Relaxed structures from a DFT study of AlI3 adsorbed on Al-terminated γ-TiAl(110) precovered with 4.4 N(CH3)2 per nm²

They can include metastable forms and reference structures, such as a clean host or a free molecule. Learned potentials proposed many of the starting structures, and made any amorphous part.

A slab (Al48C12H36N6Ti36), relaxed in rev-vdW-DF2 with the first 48 atoms held:
138
Lattice="12.1905 0 0 -4.0635 11.2331 0 0 0 27.5" pbc="T T F"
Al 0 1.404 6
Al 4.064 1.404 6
Al 8.127 1.404 6
Al 0 4.212 6
Al 4.064 4.212 6
Al 8.127 4.212 6
Al 0 7.021 6
Al 4.064 7.021 6
Al 8.127 7.021 6
Al 0 9.829 6
Al 4.064 9.829 6
Al 8.127 9.829 6
Ti 2.032 0 7.404
Ti 6.095 0 7.404
Ti 10.159 0 7.404
Ti 2.032 2.808 7.404
Ti 6.095 2.808 7.404
Ti 10.159 2.808 7.404
Ti -2.032 5.617 7.404
Ti 2.032 5.617 7.404
Ti 6.095 5.617 7.404
Ti -2.032 8.425 7.404
Ti 2.032 8.425 7.404
Ti 6.095 8.425 7.404
Al 0 1.404 8.808
Al 4.064 1.404 8.808
Al 8.127 1.404 8.808
Al 0 4.212 8.808
Al 4.064 4.212 8.808
Al 8.127 4.212 8.808
Al 0 7.021 8.808
Al 4.064 7.021 8.808
Al 8.127 7.021 8.808
Al 0 9.829 8.808
Al 4.064 9.829 8.808
Al 8.127 9.829 8.808
Ti 2.032 0 10.212
Ti 6.095 0 10.212
Ti 10.159 0 10.212
Ti 2.032 2.808 10.212
Ti 6.095 2.808 10.212
Ti 10.159 2.808 10.212
Ti -2.032 5.617 10.212
Ti 2.032 5.617 10.212
Ti 6.095 5.617 10.212
Ti -2.032 8.425 10.212
Ti 2.032 8.425 10.212
Ti 6.095 8.425 10.212
Al 0.018 1.382 11.632
Al 4.066 1.407 11.561
Al 8.104 1.409 11.645
Al 0.01 4.22 11.631
Al 8.111 4.196 11.637
Al 4.052 4.256 11.623
Al -0.027 6.988 11.622
Al 8.143 7.012 11.637
Al 0 9.805 11.594
Al 8.159 9.858 11.622
Al 4.079 7.061 11.652
Al 4.047 9.809 11.651
Ti 5.981 2.829 12.944
Ti 2.056 2.809 13
Ti 10.229 2.799 12.976
Ti 1.896 8.411 12.996
Ti 6.257 8.457 13.001
Ti -1.892 11.208 12.957
Ti 1.997 11.219 13.032
Ti 6.005 11.222 12.983
Ti 6.093 5.64 13.08
Ti 10.085 5.584 13.071
Ti 2.082 5.663 13.06
Ti -2.033 8.418 13.077
Al 4.073 1.41 14.244
Al 0.036 4.214 14.343
Al -0.059 6.967 14.341
Al 0.02 1.43 14.404
Al 8.108 1.386 14.434
Al 8.007 4.158 14.443
Al 4.188 7.064 14.445
Al 4.003 9.847 14.439
Al 8.216 9.894 14.448
Al 4.104 4.234 14.649
Al 8.09 7.01 14.69
Al -0.019 9.823 14.724
N 0.085 0.091 15.909
N 8.076 2.767 15.915
N 4.066 8.443 15.893
H 10.189 2.797 16.149
H 1.973 8.185 16.086
H 2.185 0.257 16.16
H 10.179 0.051 16.254
H 2.362 2.584 16.265
H 5.972 2.684 16.259
H 6.15 8.639 16.282
N 3.713 4.168 16.461
N 8.189 6.967 16.537
H 4.702 0.74 16.619
N 0.099 9.933 16.58
C 2.845 8.38 16.718
H -2.674 8.582 16.671
C 11.118 0.086 16.823
C 1.28 0.205 16.771
C 6.913 2.594 16.817
C 9.283 2.861 16.767
H 6.942 5.304 16.793
C 5.198 8.607 16.826
C 2.746 3.268 17.034
H 4.853 5.842 16.992
H -0.39 7.921 16.998
H 2.693 9.338 17.245
H 6.952 1.599 17.296
H 9.303 3.818 17.314
C 8.95 7.9 17.322
C 0.483 11.121 17.301
H 1.202 1.111 17.397
C 7.533 6.014 17.389
H 5.068 9.536 17.407
H -2.704 10.571 17.446
H 11.133 0.992 17.45
H 9.284 2.044 17.506
H 1.872 3.816 17.456
C 4.221 5.074 17.457
H 2.933 7.578 17.469
H 5.227 7.773 17.545
C -0.13 8.858 17.517
H 7.108 10.449 17.497
H 6.923 3.351 17.617
H 3.179 2.664 17.86
H 1.434 10.982 17.864
H 3.78 0.186 18.049
H 8.26 5.445 18.007
H 3.399 5.58 18.007
H -2.514 7.377 17.978
H 8.301 8.506 17.996
H 6.844 6.504 18.11
H 0.76 8.662 18.15
H 4.835 4.552 18.224
H -0.956 9.096 18.219
